Computed values

rev-vdW-DF2 run on amorphous SiO2 with 4.1 OH/nm², band of the antisymmetric deformation of CH3 bonded to C (mixed with the scissor of CH2 bonded to C and N; 3 modes per cell) at the reacting site after the step O-H* + (O)2Hf(NEtMe)2* → (O)3Hf(NEtMe)* + HNEtMe (earlier: Hf(NEtMe)4 binds at O-H and loses NEtMe as HNEtMe, then the grafted group loses NEtMe as HNEtMe to another O-H), 1.5 nm² cell (remark: not checked against measurements; one small patch, and a learned potential made the glass; the product may have lower forms) finished: out-of-plane IR intensity per cell = 4.4 km/mol